{"compound": "rutile germanium(IV) oxide", "space_group": "#136", "system": "Co dopant on a Ge site, charge 0, spin 1/2, about D2h symmetry", "method": "HSE", "spin population summed over all Co atoms [electrons]": 1.00, "spin population summed over all Ge atoms [electrons]": 0.00, "spin population summed over all O atoms [electrons]": 0.00}
{"compound": "monoclinic ZrO2", "space_group": "P21/c", "system": "Co on Zr's site, charge +1, spin 2, about C1 symmetry", "method": "PBEsol on HSE06 geometries", "remark": "a lower, rearranged state exists; the ground state is unsure; another electronic state than HSE06's", "spin population summed over all Co atoms [electrons]": 2.25, "spin population summed over all O atoms [electrons]": 1.74, "spin population summed over all Zr atoms [electrons]": 0.01}
{"compound": "bixbyite yttrium sesquioxide", "system": "Co dopant on an Y site, defect charge +2, spin quantum number 3, Y lattice site coordinated to 6 O, ⟨d⟩ = 2.28 Å, point symmetry approx. C1", "method": "PBEsol on HSE06 geometries", "remark": "a lower, rearranged state exists", "spin population summed over all Co atoms [electrons]": 3.08, "spin population summed over all O atoms [electrons]": 2.87, "spin population summed over all Y atoms [electrons]": 0.05}
{"compound": "rutile titanium(IV) oxide", "space_group": "#136", "system": "Co dopant on a Ti site, q = 0, S = 1/2, approximately C1 symmetry", "method": "DD-PBE0 on HSE06 geometries", "remark": "a lower, rearranged state exists", "spin population summed over all Co atoms [electrons]": 0.88, "spin population summed over all O atoms [electrons]": 0.14, "spin population summed over all Ti atoms [electrons]": -0.02}